formula; symmetry; theory; average volume per atom [Å³ per atom]
NiGaBO4; Cmcm; r2SCAN+U; 8.9
AgAl6; P-1; r2SCAN; 16.2
BaCa2CuF8; P-1; r2SCAN+U; 14.9
TaCoB3; Cmcm; r2SCAN; 8.6